Computed values

## Sc3InAlN5 in Imm2, orthorhombic, +1.5% biaxial strain in the (001) plane
DFT-PBE results
distance from indium to the furthest atom in its first coordination sphere: 2.322 Å
strain perpendicular to the (001) plane: -0.705 %

## In2Ga3AlSb6 in Pmm2, orthorhombic, -1.2% biaxial strain in the (100) plane
DFT-PBEsol results
distance from indium to the furthest atom in its first coordination sphere: 2.786 Å
strain perpendicular to the (100) plane: 0.940 %

## In2GeSiO7 in Cm, monoclinic, -3% biaxial strain in the (001) plane
DFT-PBEsol results
distance from indium to the furthest atom in its first coordination sphere: 2.313 Å
strain perpendicular to the (001) plane: 3.182 %

## In2Ga3AlN6 in Cm, monoclinic, +1.5% biaxial strain in the (100) plane
DFT-PBEsol results
distance from indium to the furthest atom in its first coordination sphere: 2.182 Å
strain perpendicular to the (100) plane: -0.736 %

## Y2In2AlN5 in Imm2, at 9 GPa
DFT-PBE results
distance from indium to the furthest atom in its first coordination sphere: 2.402 Å
(V − V0)/V0: -4.779 %

## In5Te3S2 in I4/mmm, tetragonal, -4.5% uniaxial strain along [100], other dimensions held
DFT-PBEsol results
remark: doubtful: the result may have an error that comes from the set-up or the analysis
distance from indium to the furthest atom in its first coordination sphere: 3.011 Å

## In3AlN4 in C2/m, +2% uniaxial strain along [010]
DFT-PBE results
distance from indium to the furthest atom in its first coordination sphere: 2.432 Å
average strain perpendicular to the loading direction: -0.437 %

## AuIn2Sb2 in P-1, triclinic, -0.75% biaxial strain in the (001) plane
DFT-PBEsol results
distance from indium to the furthest atom in its first coordination sphere: 3.741 Å
strain perpendicular to the (001) plane: 0.517 %

## InAl5 in P2/m, monoclinic, +1.2% uniaxial strain along [001]
DFT-PBE results
distance from indium to the furthest atom in its first coordination sphere: 3.091 Å
average strain perpendicular to the loading direction: -0.207 %

## Ba2InSbSe5 in Cmc21, +0.75% uniaxial strain along [001]
DFT-PBEsol results
distance from indium to the furthest atom in its first coordination sphere: 2.669 Å
average strain perpendicular to the loading direction: -0.251 %

## Sc5AlIn2N8 in P2, monoclinic, -0.75% biaxial strain in the (001) plane
DFT-PBEsol results
distance from indium to the furthest atom in its first coordination sphere: 2.405 Å
strain perpendicular to the (001) plane: 0.356 %

## Ga3Al2InSb6 in Cm, monoclinic, -1.6% uniaxial strain along [100]
DFT-PBEsol results
distance from indium to the furthest atom in its first coordination sphere: 3.409 Å

## FeCdIn8 in C222, orthorhombic
DFT-PBEsol results
distance from indium to the furthest atom in its first coordination sphere: 3.442 Å

## NiAuAg6In4 in Cm, monoclinic, +1% biaxial strain in the (010) plane
DFT (r2SCAN) results
distance from indium to the furthest atom in its first coordination sphere: 3.277 Å
strain perpendicular to the (010) plane: -1.074 %

## In2Ga2NAs3 in Pm, monoclinic, +0.5% biaxial strain in the (100) plane
DFT-PBEsol results
distance from indium to the furthest atom in its first coordination sphere: 2.217 Å
strain perpendicular to the (100) plane: -0.274 %

## InGa3Al2N6 in Cm, monoclinic, -3% biaxial strain in the (001) plane
DFT (LDA) results
distance from indium to the furthest atom in its first coordination sphere: 2.088 Å
strain perpendicular to the (001) plane: 2.408 %

## In3Al3PAs5 in Cm, monoclinic, -3% uniaxial strain along [001]
DFT-PBEsol results
distance from indium to the furthest atom in its first coordination sphere: 2.633 Å
average strain perpendicular to the loading direction: 0.816 %

## In3AsSb2 in Imm2, orthorhombic, +1.5% biaxial strain in the (001) plane
DFT-PBEsol results
distance from indium to the furthest atom in its first coordination sphere: 2.839 Å
strain perpendicular to the (001) plane: -1.744 %

## In6P5As in C222, orthorhombic, +2.4% biaxial strain in the (001) plane
DFT (r2SCAN) results
distance from indium to the furthest atom in its first coordination sphere: 2.641 Å
strain perpendicular to the (001) plane: -2.647 %

## ScCu2InO4 in C2/m, -1.5% biaxial strain in the (010) plane
DFT-PBEsol results
distance from indium to the furthest atom in its first coordination sphere: 2.164 Å
strain perpendicular to the (010) plane: 1.487 %

## Ag5InSn2 in Pmm2, orthorhombic, at 4 GPa
DFT-PBE results
distance from indium to the furthest atom in its first coordination sphere: 3.173 Å
(V − V0)/V0: -5.109 %

## InGa2N3 in Cm, monoclinic, -1% uniaxial strain along [010]
DFT-PBEsol results
distance from indium to the furthest atom in its first coordination sphere: 2.158 Å
average strain perpendicular to the loading direction: 0.264 %

## In5P2As3 in Imm2, orthorhombic
DFT (r2SCAN) results
distance from indium to the furthest atom in its first coordination sphere: 2.644 Å

## In4BP5 in Cm, monoclinic, -2% biaxial strain in the (001) plane
DFT (r2SCAN) results
distance from indium to the furthest atom in its first coordination sphere: 2.557 Å
strain perpendicular to the (001) plane: 1.550 %

## In4GaAlAs6 in Cm, monoclinic, at 1 GPa
DFT (r2SCAN) results
distance from indium to the furthest atom in its first coordination sphere: 2.621 Å
(V − V0)/V0: -1.523 %

## In4PAs2Sb in Amm2, orthorhombic, +1.6% uniaxial strain along [010]
DFT-PBE results
distance from indium to the furthest atom in its first coordination sphere: 2.827 Å
average strain perpendicular to the loading direction: -0.436 %

## AuIn2Sn2 in Aea2, orthorhombic
DFT-PBEsol results
distance from indium to the furthest atom in its first coordination sphere: 3.444 Å

## Y9Sc2InN12 in C2/m, monoclinic, +2% uniaxial strain along [001]
DFT-PBE results
distance from indium to the furthest atom in its first coordination sphere: 2.455 Å
average strain perpendicular to the loading direction: -0.371 %

## InTaO4 in Cmmm, +2% biaxial strain in the (100) plane
DFT-PBE results
distance from indium to the furthest atom in its first coordination sphere: 2.346 Å
strain perpendicular to the (100) plane: -0.741 %

## Ga2InP2As in Imm2, orthorhombic, -1.6% uniaxial strain along [100]
DFT-PBEsol results
distance from indium to the furthest atom in its first coordination sphere: 2.580 Å
average strain perpendicular to the loading direction: 0.379 %

## Ag3In4Sn in Pm, monoclinic, -1% uniaxial strain along [001]
DFT-PBEsol results
distance from indium to the furthest atom in its first coordination sphere: 3.811 Å
average strain perpendicular to the loading direction: 0.341 %

## In5Sb4Bi in Imm2, orthorhombic, -0.75% biaxial strain in the (001) plane
DFT-PBEsol results
distance from indium to the furthest atom in its first coordination sphere: 2.890 Å
strain perpendicular to the (001) plane: 0.850 %